With r2SCAN+D3(BJ), we obtain for a sheet of SnGeSSe3 [Cm] (1 layer) a ΔHf of -0.2 eV/atom.
Calculations on Bi at the Se position (next to 1 Y) in InYBa2Se5 [P21, #4] (1 in every 20 substituted) with r2SCAN+D3(BJ)-ATM (remark: doubtful: it includes the strain energy of another functional's geometry) yield a substitutional energy of 3.6 eV.
Calculations on the (110) surface of SnCsS3 [P-1, #2] (14.4 Å slab) with SevenNet-l3i5+D3(BJ) (machine-learned potential) yield a surface energy σ of 0.3 J m⁻².
Calculations on Fe4GaSn2Ge [I4mm] with PBEsol yield a theoretical density of 9.559 g/cm³, a nearest-neighbor distance averaged over all atoms of 2.538 Å, an a-axis length of 4.190 Å, a unit-cell parameter c of 23.88 Å, an average distance between Ga and its 8 nearest neighbours of 2.580 Å and an average distance between Sn and its 8 nearest neighbours of 2.610 Å.
Calculations on the (100) surface of GaNiV4 [Cmmm, #65] (9.8 Å slab) with PBEsol yield a density of states N(E) averaged over approximately EF ± 0.2 eV of 1.042 states/eV per atom.
Calculations on the (10-11) surface of Rh3Ti [P63/mmc, #194] (9.5 Å slab) with PBEsol yield a density of states N(E) averaged over approximately EF ± 0.2 eV of 0.941 states/eV per atom.
With r²SCAN, we obtain for a neutral Cd vacancy (site 1 of 6) in Cd6ZnS2Se5 [R3m] (42-atom cell) (remark: doubtful: the moment doesn't fit the electron count, so bands are partly filled on this k-mesh) a net spin magnetic moment per cell of 0.780 μ_B and a highest spin magnetic moment among all atomic sites of 0.124 μ_B.
Calculations on the neutral O vacancy (site 4 of 6) in LuCa4B3O10 [Cm, #8] (36 atoms/cell) with r²SCAN yield a calculated maximum bandgap in the neighbourhood of the Fermi energy of 2.855 eV and a calculated gap between the highest occupied and lowest unoccupied levels of 2.855 eV.
With r²SCAN, we obtain for GaZr4Hf2Sb2 [Amm2, #38] a polycrystalline shear wave velocity of 2.730 km s⁻¹ and a θD from elastic constants of 324.3 K.
With r²SCAN, we obtain for the (101) surface of Bi2Fe [I4/mcm, #140] (6.5 Å slab) a density of states N(E) averaged over approximately EF ± 0.2 eV of 0.531 states/eV per atom, a spin polarisation of the electronic states near the Fermi level of -26.42 % and a highest spin magnetic moment among all atomic sites of 2.942 μ_B.
With PBEsol, we obtain for the (001) surface of Ni3Rh2 [Immm, #71] (12.8 Å slab) a work function Φ of 4.9 eV.
With r2SCAN+D4, we obtain for Cu substituting for Zn in CdZnO2 [I-42d] (1 in 8) (remark: doubtful: the run may have ended in a false, metastable or unconverged electronic or spin state) a net spin magnetic moment per cell of 1.074 μ_B and a highest spin magnetic moment among all atomic sites of 0.658 μ_B.